- NaLiZnO2 (P3m1, no. 156): MACE-MPA-0 (machine-learned potential) heat of formation -1.65 eV/atom
- Li3MoO3F3 (R3, no. 146), under biaxial strain of -2% in the (0001) plane: DFT (r2SCAN) energy difference ΔE with respect to the unstrained lattice 4.007 meV/atom, average in-plane stress (tensile positive) -3.263 GPa
- WPt2Ni2 (C2/m, no. 12): mBEEF atomic volume 13.0 Å^3/atom
- HfPt2Se3Te3 (P3m1, no. 156): r2SCAN+D3(BJ) (remark: without LO-TO splitting) highest Γ-point phonon frequency 225 cm⁻¹
- ZrRhPdAu (Pmmm, no. 47), ε_[010] = -1.6%, uniaxial: DFT (r2SCAN) longest Zr–neighbour distance in the first coordination sphere 2.904 angstrom, mean transverse strain ε_trans 0.590 %
- Mg2Ge2P3Sb (C2): PBEsol+D3 electron band mass 0.16 m₀
- SrGeNb2O8 (C2/m, no. 12): HSE12s calculated smallest valence-to-conduction band gap at the same k-point 6.269 eV
- GeSi3O8 (Pmmm, no. 47): rigid-ion Morse (force field) atomic volume 8.6 Å^3/atom
- PtAgZn2 (Fm-3m): HISS mean density of states in a window of roughly ±0.2 eV centred on EF 0.242 states/eV per atom, average Fermi velocity 13.95 10⁵ m/s, VRH shear modulus G 35.39 GPa, Hill-averaged Young's modulus 97.97 GPa, c11 153.4 GPa, c12 135.1 GPa
- InGaB2N4 (I-42m, no. 121), under biaxial strain of +1.6% in the (110) plane: DFT (PBEsol) calculated electronic band gap 1.64 eV
- CuAl2-type Ta2Ni: DFT (PBEsol) mean density of states in a window of roughly ±0.4 eV centred on EF 0.910 states/eV per atom
- MgBe2Se3 (Cc, no. 9): DFT (r2SCAN) static k value 7.7
- Al2SiSe (I-42d, no. 122): DFT (r2SCAN) heat of formation -0.37 eV/atom
- L12 Mn3Ge (Pm-3m), -2.4% uniaxial strain along [001]: hybrid DFT (HSE06) net magnetization 3.20 μ_B/atom [lab value: unstrained Mn3Ge (D0_22, I4/mmm): saturation moment per atom 0.23 μB (298 K, composition Mn3.4Ge)]
- Ac4N2Se3 (C2/m, no. 12): hybrid DFT (HSE06) (remark: doubtful: it relaxed to a cell whose proportions differ from the given one's by over 8%) calculated smallest valence-to-conduction band gap at the same k-point 2.303 eV, orientationally averaged effective hole mass (harmonic average) 1.163 m₀
- LaTi3 (P-6m2): HSEsol mean density of states in a window of roughly ±0.2 eV centred on EF 0.797 states/eV per atom